DFT results

[r²SCAN molecular dynamics] bare In0.5Ga0.5As(110), recoil ejection of Ga from the surface, kick along the outward normal to the Ga atom, which has 3 Ga-As bonds to the surface and lies 0.84 Å below the highest atom, 1.46 nm² cell at 0 K (remark: not checked against measurements; from the kinematics of one elastic head-on hit from behind, so not a sputtering threshold): minimum incident He ion energy to reach the recoil threshold = 31.0 eV, minimum incident Ne ion energy to reach the recoil threshold = 9.15 eV, minimum incident Ar ion energy to reach the recoil threshold = 6.88 eV, minimum incident Kr ion energy to reach the recoil threshold = 6.42 eV, minimum incident Xe ion energy to reach the recoil threshold = 7.03 eV, threshold incident electron energy Eth for knock-on ejection = 173 keV